PBEsol ΔSCF on r2SCAN geometries gives an O vacancy (V(O)) in α-beryllium oxide (charge -2, atom: Be with 3 O at 1.72 to 2.24 Å and 3 Be at 2.03 to 2.23 Å, 1.2 Å from the defect) (remark: such values missed their lab check, which had only other elements) a core-level Be 1s binding-energy shift (relative to the perfect crystal) of -2.75 eV.